Calculated properties

Within DFT (r2SCAN), rhombohedral Sr4Ce3PuN8 [No. 166] is found to have a Bader volume averaged over Sr sites of 17.6 Å^3, a Bader volume averaged over Ce sites of 17.1 Å^3, a Bader volume averaged over Pu sites of 17.5 Å^3 and a Bader volume averaged over N sites of 16.6 Å^3. tetragonal LaZrTi [No. 129] was studied in DFT (r2SCAN), where its Bader volume averaged over La sites equals 31.0 Å^3, its Bader volume averaged over Zr sites equals 26.8 Å^3 and its Bader volume averaged over Ti sites equals 17.4 Å^3. Within DFT (r2SCAN), orthorhombic Ca3Mg2In2 [No. 71] is found to have a Bader volume averaged over Ca sites of 17.1 Å^3, a Bader volume averaged over Mg sites of 18.4 Å^3 and a Bader volume averaged over In sites of 54.5 Å^3. orthorhombic TlCaInSe3 [No. 63] was studied in r2SCAN+rVV10, where its Bader volume averaged over Tl sites equals 31.3 Å^3, its Bader volume averaged over Ca sites equals 13.9 Å^3, its Bader volume averaged over In sites equals 19.3 Å^3 and its Bader volume averaged over Se sites equals 36.6 Å^3. cubic NbCo4Ru [No. 216] was studied in DFT (r2SCAN), where its Bader volume averaged over Nb sites equals 13.0 Å^3, its Bader volume averaged over Co sites equals 11.1 Å^3 and its Bader volume averaged over Ru sites equals 16.6 Å^3. Within DFT (r2SCAN), TmCo5P3 [Pnma] is found to have a Bader volume averaged over Tm sites of 12.9 Å^3, a Bader volume averaged over Co sites of 10.4 Å^3 and a Bader volume averaged over P sites of 13.9 Å^3. cubic Pd16Se7 [No. 217] was studied in DFT (r2SCAN), where its Bader volume averaged over Pd sites equals 16.8 Å^3 and its Bader volume averaged over Se sites equals 18.2 Å^3. AgAl4Se7 [Pmn21] was studied in r2SCAN+rVV10, where its Bader volume averaged over Ag sites equals 27.8 Å^3, its Bader volume averaged over Al sites equals 6.4 Å^3 and its Bader volume averaged over Se sites equals 37.6 Å^3. anorpiment (As2S3) was studied in r2SCAN+rVV10, where its Bader volume averaged over As sites equals 20.9 Å^3 and its Bader volume averaged over S sites equals 27.3 Å^3. Within DFT (r2SCAN), Sr2Ag3In4Sn [P-4m2] is found to have a Bader volume averaged over Sr sites of 21.3 Å^3, a Bader volume averaged over Ag sites of 26.4 Å^3, a Bader volume averaged over In sites of 27.1 Å^3 and a Bader volume averaged over Sn sites of 30.1 Å^3. triclinic C14H15N3 [No. 2] was studied in r2SCAN+rVV10, where its Bader volume averaged over C sites equals 9.6 Å^3, its Bader volume averaged over H sites equals 6.3 Å^3 and its Bader volume averaged over N sites equals 18.4 Å^3. tetragonal La2Ag2O2TeSe [No. 99] was studied in DFT (r2SCAN), where its Bader volume averaged over Ag sites equals 19.7 Å^3, its Bader volume averaged over La sites equals 20.1 Å^3, its Bader volume averaged over O sites equals 13.6 Å^3, its Bader volume averaged over Te sites equals 34.9 Å^3 and its Bader volume averaged over Se sites equals 28.2 Å^3.